RPBE run on rock-salt TaC, niobium on the tantalum site (remark: not checked against measurements) finished: diagonal component of the isotropic elastic dipole tensor, P_11 = P_22 = P_33 (positive for lattice expansion) = 0.3 eV
PBEsol on r2SCAN geometries run on Co_i in amorphous Si4O5N2, charge +1, Fermi level at the gap centre, ⟨lowest-energy site⟩ averaged over the simulation cells (remark: not checked against measurements; a learned potential made the glass) finished: solution energy with respect to elemental bulk Co = 2.70 eV, E_sol vs. isolated Co atom = -3.12 eV
LC-ωPBE-D3(BJ)/SMD//B3LYP-D4 with no outer waters run on binding of C4H6O5 to aqueous [Ge(OH)5]⁻, giving [Ge(C4H4O5)(OH)3]⁻ with release of 2 H2O, ligand, in any protonation state: L-malate (remark: not checked against measurements, and ωB97M-V/SMD's mean absolute error on binding constants is 9.3 log units) finished: log_10 K (25 °C) = 13.0
DFT-r2SCAN run on diffusion of the pair of substitutional As and a vacancy on Si sites along the coincidence interface of tetragonal MoSi2(110) with Si-terminated 3C-SiC(111), 4:9 surface unit cells, twist angle 0.1°, in-plane strain in SiC of -2% and -2.3% (remark: this method missed its lab check; an idealized interface) finished: migration barrier E_m, [-111] direction = 1.80 eV, migration barrier in the plane, perpendicular to [-111] = 1.80 eV, excess migration barrier over bulk for the easiest direction = 0.89 eV, migration barrier in the easiest direction minus the bulk's, plus the segregation energy = -0.12 eV
DFT-HSE06 run on m-HfO2, niobium–oxygen complex (Nb_Hf–O_i), charge 0, spin 1/2, about C1 symmetry, nucleus: O with 3 Hf at 2.04 to 2.16 Å, 2.55 Å from the atom with the most spin (remark: this charge is never the stable one) finished: ¹⁷O HFC principal value A_ii (lowest in magnitude) = -2.09 MHz, intermediate-magnitude principal value of the ¹⁷O hyperfine tensor = -2.14 MHz, ¹⁷O HFC principal value A_ii (greatest in magnitude) = -18.1 MHz, core-polarization contribution to the ¹⁷O isotropic hyperfine coupling constant = 4.21 MHz
DFT-r2SCAN run on ZrSiO4 (space group I41/amd), B_i diffusion, path: the lowest for long-range travel, charge -1 (remark: not checked against measurements) finished: diffusion barrier = 1.22 eV
LAK on r2SCAN geometries run on a-InGaZnO4 obtained at a quenching rate of 3 K ps⁻¹, Ga atom (bonded to 4 O; 3.28 Å from the defect) at an O vacancy holding one H (charge -1; as H on metal; the missing O was bonded to 2 In and 1 Zn; nearest metals In at 1.8 Å, In at 1.9 Å, Zn at 2.2 Å, Ga at 3.3 Å and Zn at 3.5 Å) (remark: such values missed their lab check; a learned potential made the glass; it may ionize in a larger cell; metals trap two of the electrons, and in HSE06 such forms are almost never as stable as charge +1) finished: ⁷¹Ga NMR quadrupolar coupling parameter C_Q = -11.1 MHz
rev-vdW-DF2 run on clean Al(111), ordered monolayer of the phosphonic acid C6H7O3P (R-PO(OH)2 → RPO3* + H2, R = phenyl), 3.63 molecules per square nanometre, with 1 in the computational cell (remark: not checked against measurements) finished: bare-substrate work function = 4.25 eV
detailed balance with unit sticking on rev-vdW-DF2 run on Si(CH3)3(N(C(CH3)(NCH3))(CH3)) adsorbed on Ni(111) (remark: this method missed its lab check on binding energies) finished: desorption rate constant at 200 °C, log10(k/s⁻¹) = 6.1, desorption rate constant at 300 °C, log10(k/s⁻¹) = 8.8, desorption rate constant at 400 °C, log10(k/s⁻¹) = 10.7
transition-state theory on RPBE with PBEsol's prefactor run on a single Zr adatom on Ru(10-10) (remark: the same calculation in r2SCAN+rVV10 missed its lab check on barriers; the program warned about an electronic state; the slab's magnetism may be an artefact; only a scale, as the barrier is under 3 kT) finished: k_hop per path along the easiest direction (T = 25 °C) = 1.2e+11 s⁻¹, k_hop per path along the easiest direction (T = 100 °C) = 1.9e+11 s⁻¹, k_hop per path along the easiest direction (T = 250 °C) = 3.1e+11 s⁻¹, k_hop per path along the easiest direction (T = 400 °C) = 4.2e+11 s⁻¹
RPBE run on individual Au atom on an uncovered RuAl(110) substrate, before reaction with the surface (remark: the same calculation in r2SCAN+rVV10 missed its lab check) finished: energy required to remove the adatom from the surface to vacuum as a free atom = 2.68 eV
r2SCAN+rVV10 run on β-Si3N4(0001) terminated by 6.0 OH and 6.0 NH per nm², after substitution of 2.0 OH per nm² by Br, 1.50 nm² supercell (remark: the starting surface has a lower form) finished: number of broken back bonds per cell = 0
RPBE//rev-vdW-DF2 run on the reaction Mo(PF3)5* → Mo(PF3)4* + PF3* on Mo/Si-terminated tetragonal MoSi2(110) (remark: this method puts whole depositions too far uphill) finished: reaction energy with each species adsorbed separately = -1.95 eV
DFT-r2SCAN run on amorphous In-Ga-Zn-O (In:Ga:Zn = 1:4:1), O atom (bonded to 2 Ga and 1 Zn; 3.90 Å from the defect) at interstitial H (charge -1; as a hydroxyl; nearest metals Ga at 2.3 Å, Ga at 2.4 Å, Ga at 2.6 Å, Ga at 2.7 Å and Ga at 2.8 Å) (remark: such values missed their lab check; a learned potential made the glass; metals trap two of the electrons, and in HSE06 such forms are almost never as stable as charge +1; includes a lasting rearrangement of the glass) finished: ¹⁷O quadrupole coupling C_Q (eQV_zz/h) = 5.65 MHz, quadrupole asymmetry parameter η = 0.71
PBEsol + Landauer transport run on interstitial O at the asymmetric 35.4° grain boundary (1 -4 1)/(-11 -4 5) (Σ27) in bcc W, site ranked 80 of 88 from the most stable by a learned potential, 0.78 solute atoms per nm² (remark: the same calculation in r2SCAN missed its lab check on pure metals' clean boundaries; it moved off that site as it relaxed) finished: RA_doped − RA_clean = 0.185 fΩ m², resistance-area product = 1.55 fΩ m², mean reflection coefficient for electrons arriving from the (1 -4 1) grain = 59.7 %, mean reflection coefficient for electrons arriving from the (-11 -4 5) grain = 58.9 %, Landauer G/A = 0.3824 ×10¹⁵ S/m²
DFT-r2SCAN run on non-polar orthorhombic (Pbcn) Hf0.75Zr0.25O2 with Sc on 12.5% of the cation sites and compensating vacancies on 3.12% of the O sites, stress-free, one quasi-random Hf21Zr7Sc4O62 cell (remark: not checked against measurements) finished: energy relative to the polar orthorhombic Pca2_1 phase = 59.2 meV per formula unit
harmonic transition-state theory on r2SCAN+rVV10//rev-vdW-DF2 run on reaction cyclo[CH2CHCHCHCHCH]* → C6H6* + H* on Si/Ti-terminated Ti5Si3(0001) (remark: the same calculation in rev-vdW-DF2 missed its lab check on barriers; run without spin, with rev-vdW-DF2's change with spin added; the program warned about an electronic state) finished: base-10 logarithm of the forward reaction rate constant in s⁻¹ at 200 °C = 7.7, base-10 logarithm of the forward reaction rate constant in s⁻¹ at 300 °C = 8.7, base-10 logarithm of the forward reaction rate constant in s⁻¹ at 400 °C = 9.5, log₁₀(k_−1/s⁻¹), reverse step, per site with θ = 1 for each reacting adsorbate, T = 300 °C = -4.4
rev-vdW-DF2 run on clean β-Ga2O3(010), ordered monolayer of the sulfonic acid C6H6O3S (R-SO3H → RSO3* + H*, R = phenyl, H* on a surface anion), 2.91 molecules per square nanometre, with 2 in the computational cell (remark: this kind of calculation missed its lab check) finished: monolayer thickness (top atom of the uncoated surface to top atom of the molecules, excluding H) = 5.1 Å
LAK on r2SCAN geometries run on amorphous In-Ga-Zn oxide (In:Ga:Zn = 2:3:1), O atom (bonded to 3 Ga and 1 Zn at 1.87 to 2.29 Å), defect-free, quenched sample 7 (remark: such values missed their lab check; a learned potential made the glass) finished: ¹⁷O quadrupole coupling C_Q (eQV_zz/h) = 2.26 MHz
r2SCAN+rVV10 run on stibnite Sb2S3 (space group Pnma), P on S's site, on the 4c site with 3 Sb neighbours at a mean 2.72 Å finished: d_NN(P–S) at q = +5 = 2.12 Å, off-centre displacement of the P atom at charge +5 = 2.30 Å, d_NN(P–Sb) at q = -1 = 2.53 Å, off-centre displacement of the P atom at charge -1 = 0.08 Å
r2SCAN+rVV10 run on α-cristobalite SiO2(101) with 4.9 NH2 per nm², etch step (*O)3Si(NH2) + HF(g) + NH3(g) → (*O)3SiF + NH3(g) + NH3(g) (HF replacing NH2, with NH3 as the proton's relay), 1.63 nm² cell (remark: the surface is metastable, as it has a lower form) finished: highest occupied level of the slab relative to the vacuum level before reaction = -5.93 eV, position of the slab's lowest empty level prior to reaction, with the vacuum level set to zero = -0.50 eV, slab HOMO energy vs. vacuum after reaction, with any gas-phase product removed = -5.85 eV, vacuum-referenced energy of the slab's lowest unoccupied state after reaction and desorption of any volatile product = -0.60 eV
harmonic transition-state theory on RPBE//rev-vdW-DF2 run on surface reaction CH3CH2OH* → CH3CH2O* + H* over Rh(111) at a Me-amd coverage of 2.5 per nm², 1.57 nm² cell, Me-amd: N,N'-dimethylacetamidinate (remark: any barrier to entering the layer is left out) finished: log10 of the reactive uptake coefficient at 300 °C, excluding site blocking by the layer = -14.8
DFT-PBEsol run on clean Mo(110), band of the antisymmetric deformation of CH3 bonded to Al (2 modes per cell) at the reacting site after the step AlMe2(OiPr) → AlMe(OiPr)* + Me*, 1.1 nm² surface cell (remark: not checked against measurements; the product may have lower forms) finished: infrared band strength per cell for out-of-plane polarisation = 0.5 km/mol
DFT-HSE06 run on alpha-Al2O3 (space group R-3c), carbon–yttrium complex (C_O–Y_Al), charge 0, spin 1, about C1 symmetry, nucleus: Al with 5 O at 1.84 to 2.02 Å and 1 C at 2.10 Å, 2.1 Å from the atom with the most spin (remark: the isotropic part lacks core polarization) finished: isotropic hyperfine parameter a for ²⁷Al = 30.8 MHz, axial part b of the aluminum-27 hyperfine interaction (A∥ = A_iso + 2b) = 5.64 MHz
HSE06-D3(BJ)//r2SCAN+rVV10 run on beta-PbF2 (111), reaction Pb* + 2 F* + 2 Sn(acac)2(g) → Pb vacancy + Pb(acac)2(g) + 2 SnF(acac)(g) at a top Pb atom (originally bonded to 7 F), 1.35 nm² supercell (remark: r2SCAN+rVV10 missed its lab check on which materials etch; may include a rearrangement of the surface; the vacancy's form may be peculiar to r2SCAN+rVV10) finished: overall reaction energy per atom removed = 2.40 eV
DD-PBE0 on HSE06 geometries run on anatase TiO2 (space group I41/amd), cobalt on the titanium site, charge -2, spin 3/2, about C2 symmetry, nucleus: O with 2 Ti at 1.86 to 1.87 Å and 1 Co at 2.13 Å, 2.13 Å from the atom with the most spin, mean of 2 alike finished: isotropic hyperfine parameter a for ¹⁷O = -11.4 MHz, anisotropic part b of the ¹⁷O hyperfine interaction (A∥ = a_iso + 2b) = -2.70 MHz, quadrupolar coupling constant χ of oxygen-17 = 1.28 MHz, net unpaired spin inside the atomic Voronoi polyhedron = 0.048 electrons
optB88-vdW on rev-vdW-DF2 geometries run on clean GaN(10-10) surface, ordered monolayer of C6H6O (R-OH → RO* + H*, R = phenyl, H* on a surface anion), 3.04 molecules per square nanometre, with 1 in the computational cell (remark: this kind of calculation missed its lab check; such changes were mostly too negative) finished: coating-induced work function change Δφ from the vacuum level shift under flat-band conditions = -0.88 eV
DFT-r2SCAN run on cubic diamond (C), silicon–vacancy complex (Si_C–V_C), spin magnetic moments of 1 and 2 μB in charge states +1 and 0, respectively (remark: one charge would lose its carrier to a band; this method missed its lab check) finished: (+1/0) thermodynamic transition level above the valence band edge = -0.02 eV, donor ionization energy (+1/0) = 4.38 eV
r2SCAN with HSE06 band edges run on InAl3As4 (space group P-43m), ruthenium on the aluminum site, ordered phase of the alloy, optimal growth conditions for incorporation, chemical potentials of -0.6 eV (Ru) and -0.88 eV (Al) relative to their elemental references (remark: not checked against measurements) finished: formation energy in the +3 charge state with the Fermi level at the valence band maximum = 2.46 eV, formation energy in the +2 charge state with the Fermi level at the valence band maximum = 1.85 eV, formation energy in the +1 charge state with the Fermi level at the valence band maximum = 1.75 eV, formation energy in the 0 charge state with the Fermi level at the valence band maximum = 2.59 eV, formation energy in the -1 charge state with the Fermi level at the valence band maximum = 4.10 eV, formation energy in the -2 charge state with the Fermi level at the valence band maximum = 6.04 eV
harmonic transition-state theory on r2SCAN+rVV10//rev-vdW-DF2 run on Si3H8* → SiH3SiH2SiH2* + H* on Si-terminated PtSi(011) (b < a < c) with 6.3 Cl nm⁻² preadsorbed, supercell area of 1.58 nm² (remark: the same calculation in rev-vdW-DF2 missed its lab check on clean surfaces' barriers; the surface itself rearranges) finished: base-10 logarithm of the forward reaction rate constant in s⁻¹ at 200 °C = 2.0, base-10 logarithm of the forward reaction rate constant in s⁻¹ at 300 °C = 3.5, base-10 logarithm of the forward reaction rate constant in s⁻¹ at 400 °C = 4.5, log₁₀(k_−1/s⁻¹), reverse step, per site with θ = 1 for each reacting adsorbate, T = 300 °C = 5.7, log10 of the reactive uptake coefficient at 300 °C, excluding site blocking by the layer = -10.2
ωB97M-V//ωB97X-D3(BJ) run on gas-phase abstraction Rh(C2H4)2(acac) + Br → Rh(CH3C(O)CHC(CH2)O)(C2H4)2 + HBr, acac: acetylacetonate (remark: this method missed its lab check on transition metals' reaction enthalpies) finished: enthalpy of reaction at 298 K = 37.6 kJ mol⁻¹, Gibbs free energy of reaction at 100 °C and 1 bar = 27.7 kJ mol⁻¹, Gibbs free energy of reaction at 200 °C and 1 bar = 24.5 kJ mol⁻¹, Gibbs free energy of reaction at 300 °C and 1 bar = 21.1 kJ mol⁻¹, Gibbs free energy of reaction at 400 °C and 1 bar = 17.7 kJ mol⁻¹
binary-encounter-Bethe (BEB) theory on G0W0 levels//ωB97X-D3(BJ) run on gaseous Si(OMe)2, name: dimethoxosilicon (remark: this method missed its lab check) finished: maximum total electron ionization cross section σ_max = 12.7 Å²